Computed values

alpha-Al2O3 (space group R-3c), Re on Al's site, in its lowest form at each charge by DFT (r2SCAN) (remark: the supercell may bias an open shell's anisotropy; not checked against measurements) → biaxial strain coefficient of the formation energy ((001) plane, tensile strain positive) in charge state +1, Fermi energy at the valence-band maximum -131 meV/%, slope of defect formation energy vs. tensile strain, uniaxial stress along [100], charge +1, Fermi level at the valence band edge -46 meV/%